Computed values

Compound & Symmetry & Method & Remark & Highest-frequency Γ mode without LO–TO splitting [cm⁻¹] \\
\hline
NbMoSSe$_{3}$ & No. 156 & GFN1-xTB (tight binding) & doubtful: it relaxed to a cell whose proportions differ from the given one's by over 8%; without LO-TO splitting & 352 \\
Ba2HfZrO6 & P4/mmm & MACE-MPA-0 (machine-learned potential) & without LO-TO splitting & 724 \\